| Crystal | Symmetry | Case | Theory | Result |
|---|---|---|---|---|
| NaCa4(BO3)3 | Ama2 | electrons | HSE06 with spin–orbit coupling | Seebeck coefficient at 900 K (doping 1e+18 per cm³) -562 μV/K; Seebeck coefficient at 900 K (doping 1e+19 per cm³) -365 μV/K; Seebeck coefficient at 900 K (doping 1e+20 per cm³) -179 μV/K |
| trigonal GeAsTe3 | P-31m, no. 162 | electron transport | HSE06 with spin–orbit coupling | Seebeck coefficient at 900 K (doping 1e+18 per cm³) -231 μV/K; Seebeck coefficient at 900 K (doping 1e+19 per cm³) -307 μV/K; Seebeck coefficient at 900 K (doping 1e+20 per cm³) -183 μV/K; Seebeck coefficient at 900 K (doping 1e+21 per cm³) -85 μV/K |